DFT results

When cubic BaF2(110)/tetragonal HfO2(100) is calculated with r2SCAN+rVV10, the work of separation is 1.03 J/m², the shortest distance across is 2.06 Å and the interface dipole is -0.902 eV.

When rock-salt KF(100)/ferroelectric orthorhombic HfO2(100) is calculated with r2SCAN+rVV10, the work of separation is 0.882 J/m², the shortest distance across is 2.18 Å and the interface dipole is -2.97 eV.

When P212121 KAs(001) on Fd-3m Ge(100) is calculated with r2SCAN+rVV10, the work of separation is 0.773 J/m², the shortest distance across is 2.57 Å and the interface dipole is -2.97 eV.

We ran r2SCAN+rVV10 on hexagonal Zr(0001)/trigonal Sc2C(0001) and found that its work of separation is 3.07 J/m², its shortest distance across is 3.39 Å and its contact potential is 0.106 eV.

When R-3 La4Ti3O12(0001) on Pnma NdGaO3(110) is calculated with r2SCAN+rVV10, the work of separation is 1.74 J/m², the shortest distance across is 2.32 Å and the interface dipole is -1.11 eV.

We ran r2SCAN+rVV10 on cubic AlP(110)/rhombohedral RbNdO2(10-14) and found that its work of separation is 0.995 J/m², its shortest distance across is 1.78 Å and its interface dipole is 3.49 eV.

When tetragonal AgInS2(101)/rhombohedral TlBiS2(0001) is calculated with r2SCAN+rVV10, the work of separation is 0.253 J/m², the shortest distance across is 2.91 Å and the interface dipole is 0.331 eV.

When cubic SrF2(111)/tetragonal ZrO2(101) is calculated with r2SCAN+rVV10, the work of separation is 0.989 J/m², the shortest distance across is 2.11 Å and the interface dipole is -1.29 eV.

When R-3c AlF3(10-14) on P3221 SiO2(01-11) is calculated with r2SCAN+rVV10, the work of separation is 1.14 J/m², the shortest distance across is 1.60 Å and the interface dipole is 1.61 eV.

When bcc Mo(100)/cubic TaC(100) is calculated with r2SCAN+rVV10, the work of separation is 5.77 J/m², the shortest distance across is 2.08 Å and the contact potential is 0.251 eV.

When α-W(111)/cubic ZrRu(111), fit 3 is calculated with r2SCAN+rVV10, the work of separation is 6.56 J/m², the shortest distance across is 2.67 Å and the contact potential is 0.0896 eV.

We ran r2SCAN+rVV10 on cubic LiCl(100)/orthorhombic antiperovskite Sr3SiO(010) and found that its work of separation is 0.511 J/m², its shortest distance across is 1.80 Å and its interface dipole is -0.695 eV.

We ran r2SCAN+rVV10 on cubic CaTe(100)/rhombohedral Y6WO12(11-20) and found that its work of separation is 0.948 J/m², its shortest distance across is 2.24 Å and its interface dipole is 2.11 eV.

When fluorite-type HgF2(111)/rhombohedral Al2O3(0001) is calculated with r2SCAN+rVV10, the work of separation is 1.62 J/m², the shortest distance across is 1.73 Å and the interface dipole is 0.517 eV.

We ran r2SCAN+rVV10 on cubic In2O3(110)/cubic BeSe(110) and found that its work of separation is 2.09 J/m², its shortest distance across is 1.55 Å and its interface dipole is -1.69 eV.

When K(110) on a Ti2N(111) substrate is calculated with r2SCAN+rVV10, the work of separation is 0.770 J/m², the work of adhesion (at most twice the metal's surface energy) is 0.265 J/m², the contact angle is 0 degrees and the spacing is 2.91 Å.